First-principles data

Formula & Symmetry & System & Method & Remark & Result \\
\hline
ZrO$_{2}$ (polar orthorhombic, No. 29) doped with Sc on 6.25% of cation sites and F on 3.12% of anion sites & - & at zero stress, one Zr$_{30}$Sc$_{2}$O$_{62}$F$_{2}$ SQS realization, spatially uniform switching, roles of polar and spacer layers exchanged & r2SCAN meta-GGA & not checked against measurements & ΔE(reversed − initial), same dopant site occupancy 33.2 meV per formula unit; P$_{s}$ along c (ΔP/2) 49.4 μC/cm2 \\
acid hydrolysis of the Si–N bond in the SiCN cluster model Si(CH$_{3}$)$_{3}$-NHSiH$_{3}$ by aqueous H$_{3}$O⁺ & - & explicit solvation by 3 further H2O, 1 mol dm⁻³ etchant, by an associative mechanism & ωB97M-V/SMD//B3LYP-D4 & this method missed its lab check; in ωB97M-V/SMD it lies below a neighboring minimum, so is no barrier from that side & free energy of the second transition state (Si–N bond breaking) relative to the isolated reactants at 25 °C 28.0 kJ mol⁻¹ \\
Pca2₁ ZrO$_{2}$ with 6.25% Sc on cation sites, compensated by vacancies on 1.56% of O sites & - & ε$_{xx}$ = ε$_{yy}$ = +3% referred to the polar phase's (111) plane, this phase's own lowest-energy orientation, one SQS realization, Zr$_{30}$Sc$_{2}$O$_{63}$ & r2SCAN+rVV10 & the best-oriented polar phase is strongly distorted & average AIM (Bader) charge of Sc 2.12 e; average AIM (Bader) charge of Zr 2.69 e; average AIM (Bader) charge of O -1.35 e \\
platinum & Fm-3m & (111) ISF, 3% tensile strain normal to the plane, including the work done against the constant normal stress & LDA on r2SCAN geometries & not checked against measurements & fault energy per unit area 264 mJ/m² \\
non-crystalline TiO$_{2}$ with 4.1 surface OH groups per square nanometer & - & tetrakis(dimethylamido)titanium adsorbed on a full inhibitor layer of aniline (bound by aniline + OH* → C6H6N* + H2O; 2.7 per nm²), A = 1.46 nm² per cell & optB88-vdW//r2SCAN+rVV10 & not checked against measurements; it binds more strongly between the inhibitors; one patch of a glass that a learned potential made & molecular adsorption energy (negative if bound) -1.54 eV \\
gas-phase ligand exchange Ir(acac)(cod) + Si2H6 → IrH(cod) + CH3C(O)CHC(CH3)OSiH2SiH3 & - & acac: acetylacetonate, cod: 1,5-cyclooctadiene & PBE0-D3(BJ)//ωB97X-D3(BJ) & not checked against measurements & ΔH$_{TS}$ (298 K, singlet, step 2 of 2, vs. separated reactants) 70.6 kJ mol⁻¹ \\
a-InGaZnO (In:Ga:Zn = 5:1:6) & - & In atom (neighbours O at 2.09, 2.10, 2.13, 2.19 and 2.20 Å; nearest metal In at 3.00 Å), pristine, quenched model 1 & HSE06 ΔSCF on r2SCAN geometries & not checked against measurements; a learned potential made the glass & XPS chemical shift ΔE$_{b}$ of the In 3d level relative to its mean in the defect-free film 0.18 eV \\
Si–O bond cleavage in Si(OH)$_{3}$-OSiH$_{3}$ (a cluster model of SiO$_{2}$) by OH⁻ in aqueous solution & - & no further explicit waters, etchant at 1 mol/L, associative path & ωB97M-V/SMD//B3LYP-D4 & this method missed its lab check; with so few waters the separated reactants lie too high, so the etchant seems too reactive & in vacuo electronic energy contribution to the free energy of activation at 25 °C 13.9 kJ mol⁻¹; implicit solvation contribution to the free energy barrier at 25 °C 34.1 kJ mol⁻¹; ZPE contribution to ΔG‡ at 25 °C -0.1 kJ mol⁻¹; thermal enthalpy component of the free energy barrier at 25 °C -3.3 kJ mol⁻¹; -TΔS term in the Gibbs free energy barrier at 25 °C 8.3 kJ mol⁻¹ \\
conversion of adsorbed CH2C(O)CHCCHCH and adsorbed oxygen into adsorbed CH2C(O)CHCCHC and adsorbed OH on Rh(111) & - & - & r2SCAN+rVV10//rev-vdW-DF2 & not checked against measurements; the slab's lower magnetic state isn't used & reaction energy relative to isolated adsorbed species, without coadsorbate interactions 0.27 eV \\
clean Ru(0001) & - & reaction HfCpCl3 → Hf(C5H5)Cl2* + Cl* (HfCpCl3 = trichloro(cyclopentadienyl)hafnium) at a full inhibitor layer of bis(dimethylamino)dimethylsilane (bound by SiMe2(NMe2)2 → SiC6H17N2* + ½ H2; 1.9 per nm²), less one molecule per cell,, surface cell area 1.57 nm², p = 10 Pa & transition-state theory on optB88-vdW//r2SCAN+rVV10 & not checked against measurements; the product can fall back, so it assumes a further step that takes 1 s; with estimated vibrations & common logarithm of the net per-site reaction rate in s⁻¹ at 150 °C, competition from other reactions ignored 1.3; common logarithm of the net per-site reaction rate in s⁻¹ at 250 °C, competition from other reactions ignored 1.2; common logarithm of the net per-site reaction rate in s⁻¹ at 350 °C, competition from other reactions ignored 1.0 \\
Si-terminated fluorite NiSi2(111) with one adsorbed Ta atom per cell & - & cut with its top layer 0.78 Å above the next (Ni) layer, 151 Å² surface cell & PBEsol + Boltzmann transport & the same calculation in r2SCAN missed its lab check on pure metals & fraction of drift momentum lost in surface scattering, 1 - p (0 if specular) 0.648; surface-scattering contribution to the resistivity–thickness product per surface, thick-film limit 18.36 μΩ cm nm; per-defect diffuse scattering cross section 22.7 Å²; ρt (defective) − ρt (clean), scaled to an areal defect density of 1 nm⁻² 6.43 μΩ cm nm \\
bare Au(111) & - & ordered monolayer of the thiol C11H25NS (R-SH → RS* + ½ H2, R = 11-aminoundecyl), 4.58 molecules per nm², 1 per cell & BEEF-vdW on rev-vdW-DF2 geometries & not checked against measurements; without the metal adatoms that real thiolates bind; without the herringbone reconstruction & SAM formation energy per molecule vs the unfunctionalized surface and gas-phase precursor (negative if exothermic) -0.86 eV \\
a free-standing (010) film of 6 cation layers cut from monoclinic (P21/c) ZrO2 & - & with 2 NH3 taken up on each face per 27 Å² cell & r2SCAN+rVV10 & not checked against measurements & Δd_1,2/d$_{bulk}$ (cation layers counted from the surface, average of both surfaces) 0.0 %; Δd_2,3/d$_{bulk}$ (cation layers counted from the surface, average of both surfaces) 0.3 %; Δd_3,4/d$_{bulk}$ (cation layers counted from the surface, average of both surfaces) -0.1 % \\
thermal ALD cycle Nb(CH$_{3}$O)$_{5}$ → purge → SiH$_{4}$ → purge → H$_{2}$ → purge for NbSi$_{2}$ on the Si-terminated (10-12) surface of NbSi$_{2}$ & - & doses: 10 Pa for 2 s then 100 Pa for 10 s then 100 Pa for 10 s, with 5 s purges & a mean-field microkinetic model on r2SCAN+rVV10//rev-vdW-DF2 (worse than guessing on published processes) & this model missed its lab check; growth from the precursor alone may be false; the model has no sink for the precursor's carbon, so any that stays limits growth; saturation is unsure, as dense layers rebuild the surface; no growth of NbSi2, with solid SiC favoured; that may be false, as this functional puts deposition too far uphill; not yet steady; a gap in growth may be false, as a full layer can jam in the model & net number of Nb atoms deposited per unit area per cycle at 200 °C 0.010 atoms/nm²; net number of Si atoms deposited per unit area per cycle at 200 °C 0.021 atoms/nm² \\
clean Mo(110) & - & reaction Hf(NMe2)4 → C8H23HfN4* + H* (by C-H scission; Hf(NMe2)4 = tetrakis(dimethylamido)hafnium) at a full inhibitor layer of aniline (bound by aniline → C6H6N* + ½ H2; 2.6 per nm²), less one molecule per cell,, surface cell area 1.54 nm², p = 10 Pa & transition-state theory on r2SCAN+rVV10 & not checked against measurements; with estimated vibrations & activation energy of the reaction from the adsorbed state, from the local Arrhenius slope at 250 °C 0.25 eV; log10 of the pre-exponential factor for the reaction from the adsorbed state in s⁻¹ at 250 °C 9.1; common logarithm of the forward reaction rate coefficient (per second, from the adsorbed state) at 250 °C 6.7; log10 k$_{r}$ (reverse reaction, k$_{r}$ in s⁻¹) at 250 °C 1.7; log10 of the reaction probability at 250 °C -2.8 \\
dissociative ionization of gaseous LaCl$_{3}$(AsH$_{3}$) by electron impact to give LaCl$_{3}$ + AsH$_{3}$⁺ + 2 e⁻ & - & - & PBE0-D3(BJ)//ωB97X-D3(BJ) & not checked against measurements & thermodynamic threshold (T = 0 K) 10.29 eV \\
the reaction dmbd* → CH3C(CH2)C(CH2)CH2* + H* on Ru/Si-terminated CsCl-type RuSi(110) & - & dmbd: 2,3-dimethylbutadiene & harmonic transition-state theory on r2SCAN+rVV10//rev-vdW-DF2 & the same calculation in rev-vdW-DF2 missed its lab check on barriers & log10 of the forward rate constant in s⁻¹ at 200 °C 4.7; log10 of the forward rate constant in s⁻¹ at 300 °C 6.2; log10 of the forward rate constant in s⁻¹ at 400 °C 7.3; log10 of the backward rate constant in site⁻¹ s⁻¹ at 300 °C and unit coverages 10.7; base-10 logarithm of the reactive sticking coefficient at 300 °C 0.0 \\
gas-phase reaction GeMe3(NEt2) → GeMe2(NEt2) + Me & - & - & r2SCAN-D4//PBE0-D3(BJ) & - & BDE_298 289.9 kJ mol⁻¹ \\
interstitial H in amorphous In-Ga-Zn oxide (In:Ga:Zn = 10:1:1) & - & mean over sites & HSE06 + transition-state theory with r2SCAN prefactors & a learned potential made the glass; not checked against measurements; in r2SCAN it would probably ionise first at some sites & lg(k/s⁻¹) for the lowest-barrier H jump from metal to metal at 100 °C in charge state -1 1.9; lg(k/s⁻¹) for the lowest-barrier H jump from metal to metal at 250 °C in charge state -1 5.1; lg(k/s⁻¹) for the lowest-barrier H jump from metal to metal at 400 °C in charge state -1 6.9 \\
free pair of neutral nitrogen and rhodium atoms & - & head-on impact, CM-frame energies, lowest electronic state obtained & scalar-relativistic CCSD(T) & not checked against measurements & minimum internuclear distance at a collision energy of 1 eV 1.286 Å; minimum internuclear distance at a collision energy of 3 eV 1.241 Å; minimum internuclear distance at a collision energy of 10 eV 1.140 Å; minimum internuclear distance at a collision energy of 30 eV 0.995 Å; minimum internuclear distance at a collision energy of 100 eV 0.806 Å; minimum internuclear distance at a collision energy of 300 eV 0.628 Å \\
perovskite BaTiO3 with 6 Ca for Ba in 8 formula units & - & one quasi-random cell, stress-free, space group P42mc, pseudocubic axes a ≤ b ≤ c, single domain at 0 K and fixed strain & DFT-LDA & the same calculation in r2SCAN+rVV10 missed its lab check; the perovskite cell's tilts and polarity may come from its cation order; the cell is polar, so this may be a frozen ferroelectric's response & b-axis large-signal dielectric constant κ for a ±1 MV/cm field swing 139; induced dipole moment per unit volume along b in a 1 MV/cm field 12.21 μC/cm2; W$_{st}$ (1 MV/cm, E ∥ b) 5.47 J/cm³ \\
gaseous SnBr⁺ & - & singlet, cation of: tin monobromide & ωB97X-D3(BJ) & - & r(Sn-Br) 2.379 Å \\
copper & - & sulfur on a lattice site & r2SCAN meta-GGA & the same calculation in PBEsol missed its lab check & Ω$_{rel}$ 4.0 Å^3; slope of the defect formation energy versus biaxial strain in the (111) plane (tensile positive) -53 meV/%; formation energy change per unit tensile strain under [100] uniaxial stress -7 meV/% \\
a-InGaZnO (In:Ga:Zn = 4:2:3) & - & O atom (neighbours Ga at 2.05 Å (which has 5 O), In at 2.08 Å (5 O), In at 2.14 Å (4 O); 2.84 Å from the defect) at an O vacancy (charge +1; the missing O was bonded to 3 In; nearest metals In at 1.9 Å, In at 2.2 Å, In at 2.3 Å, Ga at 3.0 Å and Zn at 3.1 Å) & LAK on r2SCAN geometries & not checked against measurements; a learned potential made the glass; it may ionize in a larger cell; this form is never the stable one in HSE06 & one-third of the trace of the ¹⁷O hyperfine tensor -48.8 MHz; ¹⁷O hyperfine coupling A$_{xx}$ (smallest-magnitude principal value) -38.5 MHz; principal value of A(¹⁷O) with the second-largest magnitude -38.8 MHz; principal value of A(¹⁷O) with the largest magnitude -69.2 MHz \\
the reaction Sc(Cp)* → Sc(cyclo[CCHCHCHCH])* + H* on Al/Sc-terminated Al3Sc(111) precovered with 13.8 Al per nm² & - & 1.16 nm² cell & harmonic transition-state theory on rev-vdW-DF2 & this method missed its lab check on clean surfaces' barriers & log10 of the forward rate constant in s⁻¹ at 200 °C -3.0; log10 of the forward rate constant in s⁻¹ at 300 °C -0.3; log10 of the forward rate constant in s⁻¹ at 400 °C 1.6 \\
wurtzite Al$_{0.75}$Sc$_{0.25}$N with 12.5% In on the cation sublattice & - & stress-free, Al$_{30}$Sc$_{12}$In$_{6}$N$_{48}$ SQS supercell, one configuration & r2SCAN meta-GGA & - & longitudinal sound velocity v$_{33}$^D 8.45 km s⁻¹ \\
germanium & - & copper on a lattice site, N↑ − N↓ equivalent to 1 μB at q = -2 and 0 μB at q = -3 & HSE06 hybrid DFT & such values missed their lab check & Franck–Condon relaxation energy in charge state -2 after a vertical transition from charge state -3 0.08 eV; Huang–Rhys factor for lattice relaxation after the charge-state change -3 → -2, evaluated in charge state -2 6.6; effective phonon energy at charge -2, -2/-3 configuration coordinate 11 meV; Franck–Condon relaxation energy in charge state -3 after a vertical transition from charge state -2 0.09 eV; Huang–Rhys factor for lattice relaxation after the charge-state change -2 → -3, evaluated in charge state -3 7.7; effective phonon energy at charge -3, -2/-3 configuration coordinate 12 meV \\
gas-phase reaction LuEt3 → LuEt2 + Et & - & - & PBE0-D3(BJ) & not checked against measurements & BDE_298 253.8 kJ mol⁻¹; entropy of reaction at 298 K and 1 bar 209 J/(mol K) \\
gaseous HfMe4 & - & name: tetramethylhafnium & ωB97X-D3(BJ) & - & Hirshfeld charge on Hf 0.80 e; Hirshfeld partial charge on each Me ligand -0.20 e \\
unsupported (110) nanosheet comprising 6 cationic layers of t-Hf$_{0.5}$Zr$_{0.5}$O$_{2}$ (P42/nmc) & - & indexed using lattice parameters 3.6, 3.6 and 5.2 Å, Hf planes alternating with Zr planes, 2 additional peroxidic O per 26 Å² on each of the two surfaces & one-shot HSE06 on r2SCAN+rVV10 orbitals and geometries & not checked against measurements & E(parent bulk) − E(monoclinic P21/c bulk) 125.9 meV per cation \\
gas-phase reaction AlMe2(iPr) → AlHMe2 + propene & - & - & CCSD(T)//PBE0-D3(BJ) & not checked against measurements & reaction enthalpy change, ΔH$_{rxn}$ (298 K) 95.8 kJ mol⁻¹ \\
bare monoclinic HfO2(-111) & - & ordered monolayer of the carboxylic acid C13H23F3O2 (R-COOH → RCOO* + H*, R = 12,12,12-trifluorododecyl, H* on a surface anion) & r2SCAN+rVV10 on rev-vdW-DF2 geometries & this kind of calculation missed its lab check & most favorable packing density by energy per molecule (2.29 or 4.58) 2.29 molecules/nm² \\